We ran PBEsol on hexagonal CoPtCu₆ (#187) and found that its incompressibility is 186 GPa.
We ran MACE-MPA-0 (machine-learned potential) on hexagonal Mn₄HgGaC₂ (#187) and found that its incompressibility is 121 GPa.